First-principles data

HSE06 gives W on the Hf site neighboring an O vacancy in baddeleyite-type hafnium oxide (charge -1, spin 3/2, on the O site with 3 Hf at a mean 2.08 Å, about C1 symmetry, nucleus: Hf with 6 O at 2.04 to 2.25 Å, 2.95 Å from the atom with the most spin) a N↑ − N↓ in the atom's Voronoi cell of 0.049 electrons, a local s-channel spin population (PAW-sphere projection) of -0.001 electrons, an integrated p spin density inside the atomic PAW sphere of 0.001 electrons and an atomic d spin population ρ_d (PAW sphere) of 0.041 electrons.